Calculated properties

Crystal; Symmetry; System; Method; Remark; Result
Sn3TiO8; Immm, #71; point defect Nb_Ti, under the most favorable growth conditions for the defect; r2SCAN with HSE06 band edges; further charges may be stable; defect formation energy E^f for a mid-gap Fermi level -0.95 eV
AuPd2Mg5; Pbam, #55; -; r2SCAN meta-GGA; -; "magnitude of the Au quadrupole coupling constant 28.7 MHz; max. NQR freq. (Au) 14.6 MHz"